Calculated properties

a freestanding (001)-oriented Hf₀.₅Zr₀.₅O₂ thin film 6 cation layers thick, cut from the ferroelectric orthorhombic Pca2_1 phase (alternating hafnium and zirconium planes, polar direction c, 1 by 2 cell of area 53 Å² in which the positive face gains 3 OH⁻ and the negative face gains 3 H⁺) was studied in r2SCAN+rVV10 (remark: not checked against measurements; includes the effect of the field from its faces' net charge), where its excess stress per face along the cell's 5.04 Å edge (positive if tensile) equals 1.58 N/m, its excess stress per face perpendicular to the cell's 5.04 Å edge (positive if tensile) equals 0.78 N/m and its magnitude of the shear excess stress per face along the cell's 5.04 Å edge equals 1.41 N/m.